## amorphous Si3N4 surface terminated with 4.3 NH2 and 4.3 NH per nm², etch step (*N)3Si(NH2) + HF(g) → (*N)2SiF(NH2) + *NH (HF breaking the Si-N back bond, with a neighbouring group of the surface as the proton's relay), at the Si that starts bonded to N at 1.72, N at 1.75, N at 1.77 and N at 1.77 Å, whose 1.77 Å bond breaks, 1.16 nm² cell
r2SCAN+rVV10 results
remark: one patch of a glass that a learned potential made; one site of one small amorphous model; the saddle covers only a later part of the step; the surface is metastable, as it has a lower form
ZPE correction to the activation energy from the adsorbed state: -0.07 eV
ZPE correction to the transition-state energy relative to the separated reactants: 0.03 eV

## Ge(111) with one H bonded to every outermost Ge atom, etch step (*Ge)GeCl3 + Cl(g) → *Ge• + GeCl4(g) (Cl• breaking the last Ge-Ge back bond), 1.25 nm² cell
r2SCAN+rVV10 results
remark: its electronic state is in doubt; the saddle covers only a later part of the step
zero-point vibrational energy correction to the reaction barrier from the path's starting geometry: -0.01 eV

## Si(110), with one H on each top Si atom, etch step (*Si)(*SiH)2Si• + CH2F2(g) → (*Si)(*SiH)2SiF + CH2F(g) (the dangling bond taking F from CH2F2), 1.25 nm² cell
r2SCAN+rVV10 results
ZPE correction to the activation energy from the adsorbed state: -0.08 eV
ZPE correction to the transition-state energy relative to the separated reactants: -0.06 eV
zero-point energy term in the adsorption energy of the pre-reaction complex: 0.01 eV
ΔZPE of reaction (isolated reactants to isolated products): -0.15 eV

## (101) face of α-cristobalite SiO2 carrying 4.9 Si-CH3 per nm², etch step (*O)3Si(CH3) + HF(g) + HF(g) → (*O)3SiF + CH4(g) + HF(g) (HF replacing CH3, with a second HF as the proton's relay), 1.63 nm² cell
r2SCAN+rVV10 results
ZPE correction to the activation energy from the adsorbed state: -0.11 eV
ZPE correction to the transition-state energy relative to the separated reactants: 0.05 eV
zero-point contribution to the pre-reaction co-adsorption energy of the two molecules: 0.16 eV
ΔZPE of reaction (isolated reactants to isolated products): 0.04 eV

## Si0.5Ge0.5(100)-(2×1), with one H on each dimer atom, etch step (*Ge)(*Si)(*SiH)GeF + HF(g) → (*Si)(*SiH)GeF2 + *GeH (HF breaking the Ge-Ge back bond), at the Ge that starts bonded to F at 1.77, Si at 2.40, Si at 2.47 and Ge at 2.44 Å, whose 2.44 Å bond breaks, 1.22 nm² cell
r2SCAN+rVV10 results
remark: one random arrangement of the alloy
ZPE correction to the activation energy from the adsorbed state: -0.14 eV
ZPE correction to the transition-state energy relative to the separated reactants: -0.07 eV
zero-point energy term in the adsorption energy of the pre-reaction complex: 0.08 eV
vibrational zero-point correction to the product energy with respect to the infinitely separated reactants: 0.01 eV